{"formula": "monoclinic V₂TiSrO₈", "sg": "C2/m", "xc": "DFT-r2SCAN", "ratio of bulk modulus to shear modulus": 1.72, "longitudinal sound velocity vL [km/s]": 5.60, "sound velocity vT (shear mode) [km/s]": 3.21, "Debye sound velocity vD [km/s]": 3.56, "θD [K]": 436, "minimum lattice thermal conductivity [W/(m·K)]": 1.1}
{"formula": "orthorhombic Ru₄VTi₃", "sg": "Pmmm", "case": "ruthenium-99 Mössbauer spectra", "xc": "DFT-r2SCAN", "mean isomer shift δ with respect to metallic ruthenium [mm/s]": 0.04}